Task: estimate the SevenNet-l3i5 (machine-learned potential) result for cubic indium monosulfide in Fm$\bar{3}$m, no. 225 (on the lattice of InSe).
Answer: longitudinal speed of sound in a polycrystal 3.085 km/s, transverse speed of sound in a polycrystal 1.702 km/s and elastic Debye temperature 190.3 K

Q: What does PET-OMat-S (machine-learned potential) give for cubic intermetallic Li$_2$InHg in Fm$\bar{3}$m, no. 225 (at 2 GPa)?
A: The longitudinal speed of sound in a polycrystal is 3.098 km/s, the transverse speed of sound in a polycrystal is 1.745 km/s and the elastic Debye temperature is 221.6 K.

Task: estimate the SevenNet-0 (machine-learned potential) result for cubic intermetallic Li$_3$Cu in Pm$\bar{3}$m, no. 221.
Answer: longitudinal speed of sound in a polycrystal 4.136 km/s, transverse speed of sound in a polycrystal 1.777 km/s and elastic Debye temperature 241.5 K

Task: estimate the MACE-MPA-0 (machine-learned potential) result for cubic lithium calcium chloride (Li$_6$CaCl$_8$) in Fm$\bar{3}$m, no. 225.
Answer: longitudinal speed of sound in a polycrystal 5.088 km/s, transverse speed of sound in a polycrystal 2.921 km/s and elastic Debye temperature 359.2 K

Q: What does SevenNet-0 (machine-learned potential) give for cubic intermetallic Mo$_6$PtAl in Pm$\bar{3}$, no. 200?
A: The longitudinal speed of sound in a polycrystal is 5.914 km/s, the transverse speed of sound in a polycrystal is 2.845 km/s and the elastic Debye temperature is 380.9 K.

Task: estimate the PBEsol result for L12 LiAu$_3$.
Answer: longitudinal speed of sound in a polycrystal 3.360 km/s, transverse speed of sound in a polycrystal 1.502 km/s and elastic Debye temperature 201.1 K

Q: What does EAM (force field) give for cubic intermetallic Mo$_2$Ni in Fm$\bar{3}$m, no. 225 (remark: doubtful: the cell is unstable against strain in DFT)?
A: The longitudinal speed of sound in a polycrystal is 4.921 km/s, the transverse speed of sound in a polycrystal is 2.119 km/s and the elastic Debye temperature is 276.4 K.

Experimentally, unstrained ScN (Fm-3m) has a Debye temperature of 721 K.
Q: What does PBEsol give for cubic scandium nitride in Fm$\bar{3}$m, no. 225 (on the lattice of InN)?
A: The longitudinal speed of sound in a polycrystal is 8.484 km/s, the transverse speed of sound in a polycrystal is 5.446 km/s and the elastic Debye temperature is 765.8 K.

Q: What does MACE-MPA-0 (machine-learned potential) give for cubic molybdenum antimonide (MoSb) in Pm$\bar{3}$m, no. 221?
A: The longitudinal speed of sound in a polycrystal is 5.305 km/s, the transverse speed of sound in a polycrystal is 2.886 km/s and the elastic Debye temperature is 365.1 K.

Q: What does PBE+D3(BJ) give for cubic cesium rubidium tin iodide (CsRbSnI$_6$) in F$\bar{4}$3m, no. 216 (remark: doubtful)?
A: The longitudinal speed of sound in a polycrystal is 1.976 km/s, the transverse speed of sound in a polycrystal is 0.945 km/s and the elastic Debye temperature is 90.27 K.

Task: estimate the PET-MAD-S 1.6 (machine-learned potential) result for cubic indium gallium antimonide (InGaSb$_2$) in F$\bar{4}$3m, no. 216.
Answer: longitudinal speed of sound in a polycrystal 3.688 km/s, transverse speed of sound in a polycrystal 2.065 km/s and elastic Debye temperature 215.5 K

Q: What does PET-OMat-S (machine-learned potential) give for cubic intermetallic Co$_3$NiHf$_4$ in Im$\bar{3}$m, no. 229?
A: The longitudinal speed of sound in a polycrystal is 4.069 km/s, the transverse speed of sound in a polycrystal is 1.908 km/s and the elastic Debye temperature is 255.2 K.

Task: estimate the MEAM (force field) result for cubic intermetallic MnCo in Pm$\bar{3}$m, no. 221.
Answer: longitudinal speed of sound in a polycrystal 5.148 km/s, transverse speed of sound in a polycrystal 1.977 km/s and elastic Debye temperature 296.8 K

Experimentally, unstrained CsI (CsCl type, Pm-3m) has a longitudinal speed of sound of 2.225 km/s (286 K, Hill average from single-crystal constants, ultrasonic pulse), a transverse speed of sound of 1.276 km/s (286 K, Hill average of single-crystal elastic constants, ultrasonic pulse) and a Debye temperature of 120 K (calorimetric).
Task: estimate the PET-MAD-S 1.6 (machine-learned potential) result for cubic cesium iodide in Pm$\bar{3}$m, no. 221 (on the lattice of TlI).
Answer: longitudinal speed of sound in a polycrystal 3.180 km/s, transverse speed of sound in a polycrystal 1.738 km/s and elastic Debye temperature 170.8 K

Q: What does SevenNet-l3i5 (machine-learned potential) give for cubic iron manganese oxide (Fe$_5$MnO$_8$) in F$\bar{4}$3m, no. 216?
A: The longitudinal speed of sound in a polycrystal is 5.771 km/s, the transverse speed of sound in a polycrystal is 2.962 km/s and the elastic Debye temperature is 437.3 K.

Task: estimate the PBE result for orthorhombic Al$_3$P$_2$As in Imm2, no. 44.
Answer: longitudinal speed of sound in a polycrystal 7.054 km/s, transverse speed of sound in a polycrystal 4.063 km/s and elastic Debye temperature 481.0 K

Task: estimate the PBEsol result for tetragonal intermetallic CoAgAl$_2$ in P4/mmm, no. 123.
Answer: longitudinal speed of sound in a polycrystal 5.724 km/s, transverse speed of sound in a polycrystal 3.037 km/s and elastic Debye temperature 423.2 K

When KTaO3 (Pm-3m) is measured, the Debye temperature is 594 K (cubic perovskite, from elastic constants).
Q: What does MACE-MPA-0 (machine-learned potential) give for KTaO3 in Pm-3m?
A: The longitudinal speed of sound in a polycrystal is 6.905 km/s, the transverse speed of sound in a polycrystal is 4.061 km/s and the elastic Debye temperature is 568.5 K.

In experiments on Al (Fm-3m), the longitudinal speed of sound is 6.42 km/s (approximate), the transverse speed of sound is 3040 m/s (298 K, rolled) and the Debye temperature is 420 K (fcc, approximate).
Task: estimate the EAM (force field) result for aluminum.
Answer: longitudinal speed of sound in a polycrystal 6.734 km/s, transverse speed of sound in a polycrystal 3.434 km/s and elastic Debye temperature 451.0 K

In the lab, InN (P63mc) shows a Debye temperature of 674 K (300 K).
Q: What does MACE-MPA-0 (machine-learned potential) give for rocksalt indium nitride?
A: The longitudinal speed of sound in a polycrystal is 5.986 km/s, the transverse speed of sound in a polycrystal is 3.373 km/s and the elastic Debye temperature is 475.9 K.

Task: estimate the PBE result for InGaAlN3 in Imm2.
Answer: longitudinal speed of sound in a polycrystal 7.001 km/s, transverse speed of sound in a polycrystal 3.910 km/s and elastic Debye temperature 554.3 K

As measured, SiC (F-43m) has a longitudinal speed of sound of 11.2 km/s (cubic) and a Debye temperature of 1200 K (3C, quoted as acoustic-phonon Debye temperature, approximate). As measured, SiC (phase not stated) has a transverse speed of sound of 7640 m/s (ceramic, density 3.1 g/cm3, acoustic microscopy pulse echo).
Q: What does PBE give for 3C-SiC in F-43m?
A: The longitudinal speed of sound in a polycrystal is 12.06 km/s, the transverse speed of sound in a polycrystal is 7.668 km/s and the elastic Debye temperature is 1147 K.

Q: What does SevenNet-0 (machine-learned potential) give for rock-salt ScBi in Fm-3m?
A: The longitudinal speed of sound in a polycrystal is 3.123 km/s, the transverse speed of sound in a polycrystal is 1.456 km/s and the elastic Debye temperature is 161.5 K.

Q: What does PET-OMat-S (machine-learned potential) give for cubic tin silicide (SnSi$_7$) in P$\bar{4}$3m, no. 215 (on the lattice of Si7Ge)?
A: The longitudinal speed of sound in a polycrystal is 7.246 km/s, the transverse speed of sound in a polycrystal is 3.971 km/s and the elastic Debye temperature is 479.6 K.